Calculated properties

At the HSE03 level, CaNi$_2$LiZn$_2$ (space group P$\bar{3}$m1) shows a cell volume per atom of 17 Å³/atom.
According to GGA-PBEsol, Sr$_2$Ni$_2$Ru$_2$Si$_3$Ge (space group C2) has a cell volume per atom of 17 Å³/atom.